Task: estimate the r²SCAN result for a Ga atom (bonded to 4 O; 3.65 Å from the defect) at an O vacancy holding one H (charge +1; as H on metal; the missing O was bonded to 2 Ga and 1 Zn; nearest metals Ga at 1.8 Å, Zn at 2.0 Å, Ga at 3.1 Å, Ga at 3.5 Å and Zn at 3.6 Å) in a-GaZnO (Ga:Zn = 1:1) (remark: not checked against measurements; a learned potential made the glass; without the cell's charged background, about 0.2 eV higher per unit of positive charge; with the core hole its sign may differ).
Answer: initial-state contribution to the Ga 1s binding energy shift from the average over Ga atoms in the defect-free film -0.02 eV and initial-state chemical shift of the Ga 1s XPS binding energy from the same atom's defect-free value -0.13 eV

Task: estimate the r²SCAN result for a Ga atom (with a share of the trapped electrons; neighbours O at 1.87, 1.89 and 1.99 Å; nearest metal Zn at 2.40 Å; 1.77 Å from the defect) at an O vacancy with one H 3.8 Å away (charge -1; as H on metal; the missing O was bonded to 2 Ga and 1 Zn; the metals nearest to the vacant site are Zn at 1.7 Å, Ga at 1.8 Å, Zn at 2.1 Å, Zn at 2.4 Å and Zn at 2.8 Å) in a-GaZnO (Ga:Zn = 1:2) (remark: not checked against measurements; a learned potential made the glass; metals trap two of the electrons, and in HSE06 such forms are almost never as stable as charge +1; without the cell's charged background, about 0.2 eV higher per unit of positive charge; with the core hole its sign may differ).
Answer: initial-state contribution to the Ga 1s binding energy shift from the average over Ga atoms in the defect-free film 0.01 eV and initial-state chemical shift of the Ga 1s XPS binding energy from the same atom's defect-free value -0.41 eV

Q: What does r²SCAN give for a Ga atom (bonded to 5 O; 3.59 Å from the defect) at an O vacancy (charge +2; the missing O was bonded to 1 In, 1 Ga and 1 Zn; nearest metals Ga at 2.4 Å, In at 2.5 Å, Zn at 2.6 Å, Ga at 2.8 Å and Zn at 3.3 Å) in low-density non-crystalline InGaZnO₄ (mass density 5.24 g/cm³) (remark: not checked against measurements; a learned potential made the glass; without the cell's charged background, about 0.2 eV higher per unit of positive charge; with the core hole its sign may differ)?
A: The initial-state contribution to the Ga 1s binding energy shift from the average over Ga atoms in the defect-free film is 0.00 eV and the initial-state chemical shift of the Ga 1s XPS binding energy from the same atom's defect-free value is 0.12 eV.

Q: What does r²SCAN give for a Ga atom (with a share of the trapped electrons; neighbours O at 1.90, 1.95 and 2.04 Å; nearest metal In at 2.66 Å; 2.61 Å from the defect) at interstitial H (charge -1; as a hydroxyl; nearest metals Ga at 2.4 Å, Ga at 2.6 Å, Ga at 2.7 Å, Ga at 2.7 Å and Ga at 2.8 Å) in a-InGaO (In:Ga = 1:5) (remark: not checked against measurements; a learned potential made the glass; metals trap two of the electrons, and in HSE06 such forms are almost never as stable as charge +1; without the cell's charged background, about 0.2 eV higher per unit of positive charge; with the core hole its sign may differ)?
A: The initial-state contribution to the Ga 1s binding energy shift from the average over Ga atoms in the defect-free film is 0.42 eV and the initial-state chemical shift of the Ga 1s XPS binding energy from the same atom's defect-free value is -0.35 eV.

Q: What does r²SCAN give for a Ga atom (bonded to 5 O; 2.67 Å from the defect) at interstitial H (charge -1; as a hydroxyl; nearest metals Ga at 2.4 Å, In at 2.6 Å, Ga at 2.7 Å, Ga at 2.8 Å and Ga at 3.1 Å) in a-InGaO (In:Ga = 1:2) (remark: not checked against measurements; a learned potential made the glass; metals trap two of the electrons, and in HSE06 such forms are almost never as stable as charge +1; includes a lasting rearrangement of the glass; without the cell's charged background, about 0.2 eV higher per unit of positive charge; with the core hole its sign may differ)?
A: The initial-state contribution to the Ga 1s binding energy shift from the average over Ga atoms in the defect-free film is -0.36 eV and the initial-state chemical shift of the Ga 1s XPS binding energy from the same atom's defect-free value is -0.04 eV.

Q: What does r²SCAN give for a Ga atom (with a share of the trapped electrons; neighbours O at 1.88, 1.89 and 1.95 Å; nearest metal Ga at 2.41 Å; 2.83 Å from the defect) at interstitial H (charge -1; as a hydroxyl; nearest metals Ga at 2.4 Å, Ga at 2.6 Å, Ga at 2.8 Å, Ga at 2.8 Å and Ga at 2.9 Å) in amorphous form of Ga₂O₃ (remark: not checked against measurements; a learned potential made the glass; metals trap two of the electrons; without the cell's charged background, about 0.2 eV higher per unit of positive charge; with the core hole its sign may differ)?
A: The initial-state contribution to the Ga 1s binding energy shift from the average over Ga atoms in the defect-free film is 0.07 eV and the initial-state chemical shift of the Ga 1s XPS binding energy from the same atom's defect-free value is -0.13 eV.

Task: estimate the r²SCAN result for a Ga atom (bonded to 4 O; 3.18 Å from the defect) at two interstitial H from a split H2 (charge 0; as one H on metal and a hydroxyl; the metals nearest to either H are Zn at 1.6 Å, Zn at 2.5 Å, In at 2.6 Å, In at 2.6 Å and In at 2.8 Å) in amorphous In-Ga-Zn oxide (In:Ga:Zn = 1:1:2) (remark: not checked against measurements; a learned potential made the glass; with the core hole its sign may differ).
Answer: initial-state contribution to the Ga 1s binding energy shift from the average over Ga atoms in the defect-free film -0.31 eV and initial-state chemical shift of the Ga 1s XPS binding energy from the same atom's defect-free value 0.12 eV

Task: estimate the r²SCAN result for a Ga atom (bonded to 5 O; 4.00 Å from the defect) at interstitial H (charge -1; as a hydroxyl; nearest metals Ga at 2.4 Å, Zn at 2.7 Å, Ga at 2.7 Å, Ga at 3.0 Å and Zn at 3.1 Å) in amorphous Ga-Zn oxide (Ga:Zn = 2:1) (remark: not checked against measurements; a learned potential made the glass; metals trap two of the electrons; without the cell's charged background, about 0.2 eV higher per unit of positive charge; with the core hole its sign may differ).
Answer: initial-state contribution to the Ga 1s binding energy shift from the average over Ga atoms in the defect-free film 0.12 eV and initial-state chemical shift of the Ga 1s XPS binding energy from the same atom's defect-free value -0.33 eV

Q: What does r²SCAN give for a Ga atom (bonded to 4 O; 3.30 Å from the defect) at an O vacancy holding one H (charge +1; as H on metal; the missing O was bonded to 1 Ga and 3 Zn; nearest metals Ga at 1.8 Å, Zn at 2.0 Å, Zn at 2.3 Å, Zn at 2.8 Å and Ga at 3.4 Å) in a-InGaZnO (In:Ga:Zn = 1:3:6) (remark: not checked against measurements; a learned potential made the glass; without the cell's charged background, about 0.2 eV higher per unit of positive charge; with the core hole its sign may differ)?
A: The initial-state contribution to the Ga 1s binding energy shift from the average over Ga atoms in the defect-free film is 0.07 eV and the initial-state chemical shift of the Ga 1s XPS binding energy from the same atom's defect-free value is -0.04 eV.

Q: What does r²SCAN give for a Ga atom (bonded to 4 O; 3.90 Å from the defect) at an O vacancy (charge +2; the missing O was bonded to 2 In and 1 Zn; nearest metals In at 2.4 Å, Zn at 2.5 Å, In at 2.6 Å, In at 3.3 Å and In at 3.6 Å) in a-InGaZnO (In:Ga:Zn = 10:1:1) (remark: not checked against measurements; a learned potential made the glass; the structure isn't a minimum in HSE06; includes a lasting rearrangement of the glass; without the cell's charged background, about 0.2 eV higher per unit of positive charge; with the core hole its sign may differ)?
A: The initial-state contribution to the Ga 1s binding energy shift from the average over Ga atoms in the defect-free film is -0.21 eV and the initial-state chemical shift of the Ga 1s XPS binding energy from the same atom's defect-free value is 0.10 eV.

Q: What does r²SCAN give for a Ga atom (bonded to 5 O; to 4 O without the defect; 3.13 Å from the defect) at interstitial H (charge +1; as a hydroxyl; nearest metals Zn at 2.4 Å, Zn at 2.5 Å, Zn at 2.5 Å, In at 2.6 Å and In at 3.0 Å) in amorphous In-Ga-Zn oxide (In:Ga:Zn = 2:1:2) (remark: not checked against measurements; a learned potential made the glass; includes a lasting rearrangement of the glass; without the cell's charged background, about 0.2 eV higher per unit of positive charge; with the core hole its sign may differ)?
A: The initial-state contribution to the Ga 1s binding energy shift from the average over Ga atoms in the defect-free film is -0.02 eV and the initial-state chemical shift of the Ga 1s XPS binding energy from the same atom's defect-free value is -0.10 eV.

Q: What does r²SCAN give for a Ga atom (bonded to 4 O; 3.86 Å from the defect) at interstitial H (charge +1; as a hydroxyl; nearest metals Zn at 2.4 Å, Ga at 2.5 Å, In at 2.7 Å, In at 2.7 Å and In at 3.0 Å) in a-InGaZnO (In:Ga:Zn = 5:1:6) (remark: not checked against measurements; a learned potential made the glass; includes a lasting rearrangement of the glass; without the cell's charged background, about 0.2 eV higher per unit of positive charge; with the core hole its sign may differ)?
A: The initial-state contribution to the Ga 1s binding energy shift from the average over Ga atoms in the defect-free film is -0.21 eV and the initial-state chemical shift of the Ga 1s XPS binding energy from the same atom's defect-free value is 0.02 eV.

Q: What does r²SCAN give for a Ga atom (bonded to 4 O; 2.73 Å from the defect) at interstitial H (charge +1; as a hydroxyl; nearest metals Ga at 2.4 Å, In at 2.6 Å, Ga at 2.7 Å, Ga at 3.1 Å and Ga at 3.2 Å) in a-InGaZnO (In:Ga:Zn = 3:2:1) (remark: not checked against measurements; a learned potential made the glass; includes a lasting rearrangement of the glass; without the cell's charged background, about 0.2 eV higher per unit of positive charge; with the core hole its sign may differ)?
A: The initial-state contribution to the Ga 1s binding energy shift from the average over Ga atoms in the defect-free film is 0.14 eV and the initial-state chemical shift of the Ga 1s XPS binding energy from the same atom's defect-free value is 0.05 eV.

Task: estimate the r²SCAN result for a Ga atom (bonded to 4 O; 3.38 Å from the defect) at an O vacancy holding two H (charge 0; as two H on metals; the missing O was bonded to 3 Ga; nearest metals Ga at 1.6 Å, Ga at 2.1 Å, Ga at 2.4 Å, In at 3.3 Å and Ga at 3.4 Å) in a-InGaO (In:Ga = 1:1) (remark: not checked against measurements; a learned potential made the glass; includes a lasting rearrangement of the glass; with the core hole its sign may differ).
Answer: initial-state contribution to the Ga 1s binding energy shift from the average over Ga atoms in the defect-free film 0.26 eV and initial-state chemical shift of the Ga 1s XPS binding energy from the same atom's defect-free value -0.05 eV

Task: estimate the r²SCAN result for a Ga atom (bonded to 4 O; 3.23 Å from the defect) at an O vacancy (charge +2; the missing O was bonded to 1 In, 1 Ga and 1 Zn; nearest metals In at 2.3 Å, Zn at 2.7 Å, Zn at 2.7 Å, Ga at 3.2 Å and Ga at 3.4 Å) in amorphous In-Ga-Zn oxide (In:Ga:Zn = 4:2:3) (remark: not checked against measurements; a learned potential made the glass; includes a lasting rearrangement of the glass; without the cell's charged background, about 0.2 eV higher per unit of positive charge; with the core hole its sign may differ).
Answer: initial-state contribution to the Ga 1s binding energy shift from the average over Ga atoms in the defect-free film 0.08 eV and initial-state chemical shift of the Ga 1s XPS binding energy from the same atom's defect-free value -0.04 eV

Task: estimate the r²SCAN result for a Ga atom (neighbours O at 1.86, 1.87, 1.96 and 2.18 Å; H at 1.55 Å; nearest metal Ga at 2.77 Å; 1.55 Å from the defect) at interstitial H (charge -1; as H on metal; nearest metals Ga at 1.6 Å, Ga at 2.1 Å, Ga at 2.5 Å, Ga at 3.0 Å and Ga at 3.7 Å) in a-GaZnO (Ga:Zn = 5:1) (remark: not checked against measurements; a learned potential made the glass; usually not the lowest form at this charge; includes a lasting rearrangement of the glass; without the cell's charged background, about 0.2 eV higher per unit of positive charge; with the core hole its sign may differ).
Answer: initial-state contribution to the Ga 1s binding energy shift from the average over Ga atoms in the defect-free film -0.31 eV and initial-state chemical shift of the Ga 1s XPS binding energy from the same atom's defect-free value -0.17 eV

Q: What does r²SCAN give for a Ga atom (neighbours O at 1.82, 1.86 and 1.87 Å; H at 1.59 Å; nearest metal Zn at 3.11 Å; 1.59 Å from the defect) at interstitial H (charge -1; as H on metal; nearest metals Ga at 1.6 Å, Zn at 1.8 Å, Ga at 2.8 Å, Ga at 2.9 Å and In at 3.1 Å) in a-InGaZnO (In:Ga:Zn = 1:4:1) (remark: not checked against measurements; a learned potential made the glass; usually not the lowest form at this charge; includes a lasting rearrangement of the glass; without the cell's charged background, about 0.2 eV higher per unit of positive charge; with the core hole its sign may differ)?
A: The initial-state contribution to the Ga 1s binding energy shift from the average over Ga atoms in the defect-free film is -0.27 eV and the initial-state chemical shift of the Ga 1s XPS binding energy from the same atom's defect-free value is -0.59 eV.

Task: estimate the r²SCAN result for a Ga atom (neighbours O at 1.87, 1.92, 2.02 and 2.12 Å; H at 1.63 Å; nearest metal In at 3.02 Å; 1.63 Å from the defect) at an O vacancy holding one H (charge +1; as H on metal; the missing O was bonded to 1 In and 2 Ga; nearest metals Ga at 1.6 Å, In at 2.5 Å, Ga at 2.8 Å, Ga at 2.8 Å and In at 3.2 Å) in a-InGaZnO (In:Ga:Zn = 2:3:1) (remark: not checked against measurements; a learned potential made the glass; includes a lasting rearrangement of the glass; without the cell's charged background, about 0.2 eV higher per unit of positive charge; with the core hole its sign may differ).
Answer: initial-state contribution to the Ga 1s binding energy shift from the average over Ga atoms in the defect-free film 0.30 eV and initial-state chemical shift of the Ga 1s XPS binding energy from the same atom's defect-free value 0.31 eV

Q: What does r²SCAN give for a Ga atom (bonded to 4 O; 3.00 Å from the defect) at interstitial H (charge -1; as H on metal; nearest metals Zn at 1.6 Å, Ga at 2.2 Å, Ga at 2.6 Å, Ga at 3.0 Å and Zn at 3.1 Å) in amorphous In-Ga-Zn oxide (In:Ga:Zn = 1:1:4) (remark: not checked against measurements; a learned potential made the glass; usually not the lowest form at this charge; includes a lasting rearrangement of the glass; without the cell's charged background, about 0.2 eV higher per unit of positive charge; with the core hole its sign may differ)?
A: The initial-state contribution to the Ga 1s binding energy shift from the average over Ga atoms in the defect-free film is 0.04 eV and the initial-state chemical shift of the Ga 1s XPS binding energy from the same atom's defect-free value is -0.15 eV.

Q: What does r²SCAN give for a Ga atom (bonded to 4 O; 2.87 Å from the defect) at interstitial H (charge -1; as H on metal; nearest metals In at 1.9 Å, In at 2.0 Å, Zn at 2.7 Å, Ga at 2.9 Å and In at 3.4 Å) in amorphous In-Ga-Zn oxide (In:Ga:Zn = 3:1:1) (remark: not checked against measurements; a learned potential made the glass; usually not the lowest form at this charge; without the cell's charged background, about 0.2 eV higher per unit of positive charge; with the core hole its sign may differ)?
A: The initial-state contribution to the Ga 1s binding energy shift from the average over Ga atoms in the defect-free film is 0.13 eV and the initial-state chemical shift of the Ga 1s XPS binding energy from the same atom's defect-free value is 0.22 eV.

Task: estimate the r²SCAN result for a Ga atom (bonded to 4 O; 3.91 Å from the defect) at an O vacancy (charge 0; the missing O was bonded to 2 Ga and 2 Zn; nearest metals Zn at 1.5 Å, Ga at 1.5 Å, Zn at 2.3 Å, Ga at 2.3 Å and Ga at 3.5 Å) in a-InGaZnO (In:Ga:Zn = 1:3:2) (remark: not checked against measurements; a learned potential made the glass; with the core hole its sign may differ).
Answer: initial-state contribution to the Ga 1s binding energy shift from the average over Ga atoms in the defect-free film -0.02 eV and initial-state chemical shift of the Ga 1s XPS binding energy from the same atom's defect-free value -0.12 eV

Q: What does r²SCAN give for a Ga atom (with a share of the trapped electrons; neighbours O at 1.85, 1.85 and 1.88 Å; nearest metal In at 2.64 Å; 2.77 Å from the defect) at interstitial H (charge -1; as a hydroxyl; nearest metals In at 2.5 Å, In at 2.7 Å, In at 2.7 Å, In at 2.7 Å and In at 2.8 Å) in a-InGaO (In:Ga = 2:1) (remark: not checked against measurements; a learned potential made the glass; metals trap two of the electrons, and in HSE06 such forms are almost never as stable as charge +1; includes a lasting rearrangement of the glass; without the cell's charged background, about 0.2 eV higher per unit of positive charge; with the core hole its sign may differ)?
A: The initial-state contribution to the Ga 1s binding energy shift from the average over Ga atoms in the defect-free film is 0.28 eV and the initial-state chemical shift of the Ga 1s XPS binding energy from the same atom's defect-free value is 0.47 eV.

Task: estimate the r²SCAN result for a Ga atom (bonded to 4 O; to 5 O without the defect; 2.72 Å from the defect) at an O vacancy holding one H (charge +1; as H on metal; the missing O was bonded to 2 In and 1 Ga; nearest metals In at 2.1 Å, In at 2.3 Å, Ga at 2.7 Å, Zn at 3.0 Å and Ga at 3.2 Å) in a-InGaZnO (In:Ga:Zn = 2:1:3) (remark: not checked against measurements; a learned potential made the glass; includes a lasting rearrangement of the glass; without the cell's charged background, about 0.2 eV higher per unit of positive charge; with the core hole its sign may differ).
Answer: initial-state contribution to the Ga 1s binding energy shift from the average over Ga atoms in the defect-free film 0.08 eV and initial-state chemical shift of the Ga 1s XPS binding energy from the same atom's defect-free value 0.21 eV